Within r2SCAN, an O atom (bonded to 1 Ga and 2 Zn; 3.30 Å from the defect) at an O vacancy holding one H (charge +1; as H on metal; the missing O was bonded to 3 Ga and 1 Zn; nearest metals Ga at 1.8 Å, Ga at 2.0 Å, Ga at 2.4 Å, Zn at 2.6 Å and Ga at 3.6 Å) in amorphous phase of In-Ga-Zn-O with 1:4:1 cation stoichiometry (remark: not checked against measurements; a learned potential made the glass; without the cell's charged background, about 0.2 eV higher per unit of positive charge; with the core hole its sign may differ) is found to have an initial-state O 1s core-level binding energy shift relative to the O average in the defect-free film of -0.81 eV and an initial-state O 1s core-level binding energy shift relative to the same atom in the defect-free structure of 0.03 eV.